First-principles data

[GW (G0W0 from LDA)] Cu2O [Pn-3m]: theoretical direct gap E_g,dir = 1.330 eV [observed: band gap 2.2 eV (0 K)]
[r2SCAN+rVV10] Nb2VHfN4 [P2/m] (remark: doubtful: the run may have ended in a false, metastable or unconverged electronic or spin state): net magnetic moment μ = 0.0 μB per atom
[PBE+U] AgFeVF6 [P42nm]: cell parameter a = 5.055 Å, lattice constant c = 9.959 Å
[DFT-r2SCAN] wurtzite ZnSe [P63mc]: conduction-band effective mass = 0.13 m₀ [observed: ZnSe (F-43m): electron mass 0.16 m_e (zone-centre band edge, estimated for 0 K)]